DFT results

crystal; space group; system; method; volume [Å³ per atom]
ordered Ta0.25Nb0.75N; Imm2; -; DFT-PBEsol; 10
Ti4CN3; Cmmm; (010) in-plane biaxial strain of +1.6%; GFN1-xTB (tight binding); 10
ordered GaTe0.5S0.5; Ima2; (001) in-plane biaxial strain of -0.75%; PET-OMat-S (machine-learned potential); 27
CoBr2; P-3m1; opposite spins on successive (10-10) layers; rev-vdW-DF2; 23